First-principles data

With r2SCAN+rVV10, we obtain for P4/nmm LiOH(001) on Fd-3m Si(100) a work of separation (WoS) of 0.20 J/m^2, a minimum atom–atom distance between film and substrate of 2.48 angstrom and a potential step due to the interface dipole of -0.78 eV.

Calculations on monoclinic Bi₂In₄S₉(001) grown on tetragonal SnO(001) with r2SCAN+rVV10 yield a work of separation (WoS) of 0.39 J/m^2, a minimum atom–atom distance between film and substrate of 3.09 angstrom and a potential step due to the interface dipole of 0.89 eV.

Calculations on the Ru(0001)–Ta₂C(0001) interface with r2SCAN+rVV10 yield an interfacial cleavage energy of 6.19 J/m^2, a work of adhesion Wad (at most 2γ_metal) of 6.19 J/m^2, a Young contact angle θY of 25 degrees and an interlayer distance at the interface of 2.26 angstrom.

With r2SCAN+rVV10, we obtain for the Ba(110)–Al-terminated LiAlO₂(101) interface (remark: this method failed a lab check: a work of adhesion's change between two substrates) an interfacial cleavage energy of 1.78 J/m^2, a work of adhesion Wad (at most 2γ_metal) of 0.80 J/m^2 and a Young contact angle θY of 0 degrees.